AsRuSb in Pmn21, No. 31 by HSE06 → calculated band gap 0.77 eV
Li4Pt3O8 in R-3m by r²SCAN → m_e* (DOS) 3.0 m0, effective density of states in the conduction band at 300 K 1.3e+20 cm⁻³, energy separation between the two lowest conduction bands 0.08 eV, hole effective mass m_h* 5.6 m0, density of states effective mass of holes 15 m0, N_v at 300 K 1.4e+21 cm⁻³